Calculated properties

[r2SCAN+U] Fe3CrO6 (space group R32): V/N = 10.0 A^3/atom
[DFT (PBE)] B6 C6 Li5 (space group #162): V/N = 8.1 A^3/atom
[r2SCAN meta-GGA] MoSeI (space group F-43m): V/N = 24.9 A^3/atom
[r2SCAN meta-GGA] Al1 Mn4 Si1 V2 (space group #123): V/N = 13.5 A^3/atom
[r2SCANh] Ag1 Ba1 Br1 O2 (space group #63): V/N = 23.1 A^3/atom
[r2SCAN meta-GGA] Al2 Cr1 H6 (space group #225): V/N = 6.5 A^3/atom
[HSE06 hybrid DFT] O2 Pt1 Sr2 (space group #139): V/N = 17.2 A^3/atom
[PBE0] Be1 C1 O3 (space group #40): V/N = 10.2 A^3/atom
[r2SCAN meta-GGA] Ce1 Co3 P2 (space group #25): V/N = 13.8 A^3/atom
[r2SCAN+U] O7 P2 V1 Zn1 (space group #14): V/N = 11.2 A^3/atom
[r2SCAN meta-GGA] Al1 H6 Li1 Mg1 (space group #3): V/N = 9.0 A^3/atom
[r2SCAN meta-GGA] Au1 Ga1 Mn1 (space group #189): V/N = 16.6 A^3/atom